With PET-OMat-S (machine-learned potential), we obtain for Sn substituting for Si in Fe5Si (P-3m1) (1 in 6) a substitution energy of 1.85 eV.
Calculations on a C(N) center (next to 2 Hf and 4 Ti) in Hf3TiN4 (P4/mmm, No. 123) (site fraction 1/16) with SevenNet-0 (machine-learned potential) yield a substitution energy of 1.22 eV.
With vdW-DF-cx, we obtain for an In(Sn) center in ZnSnAsSb (Cc, No. 9) (site fraction 1/8) (remark: doubtful: it includes the strain energy of another functional's geometry) a substitution energy of 0.13 eV.
With mBEEF, we obtain for an Al(Zn) center in PtAu2Zn (P4mm, No. 99) (site fraction 1/8) (remark: doubtful: it includes the strain energy of another functional's geometry) a substitution energy of -1.34 eV.
With PET-OMat-S (machine-learned potential), we obtain for a Cu(Co) center in MgLaCoAl2 (P4/mmm, No. 123) (site fraction 1/8) a substitution energy of 0.88 eV.
With GGA-PBEsol, we obtain for a Hg(Ga) center (site 2 of 3) in Ca2Zn3Ga4Si (C222, No. 21) (site fraction 1/12) (remark: doubtful) a substitution energy of 0.27 eV.
With GGA-PBEsol, we obtain for a Hf(Al) center in B2 RuAl (Pm-3m, No. 221) (site fraction 1/16) a substitution energy of -0.33 eV.
Calculations on an As(V) center in zircon-type YVO4 (site fraction 1/8) with HSE (remark: doubtful: it includes the strain energy of another functional's geometry) yield a substitution energy of 3.87 eV.
With GGA-PBEsol, we obtain for a Ni(Rh) center in fcc Rh (site fraction 1/27) a substitution energy of 0.28 eV.
Calculations on a Ga(Si) center in Y3FeAl3Si2 (P-62m, No. 189) (site fraction 1/6) with r²SCAN+rVV10 yield a substitution energy of 0.42 eV.
With mBEEF, we obtain for a Pt(Ir) center in MgMoIr2 (P4/mmm, No. 123) (site fraction 1/16) (remark: doubtful: it includes the strain energy of another functional's geometry) a substitution energy of -0.71 eV.
Calculations on Bi substituting for Sn in SrMg6Sn2 (P4/mmm) (1 in 8) with HSE yield a substitution energy of -0.14 eV.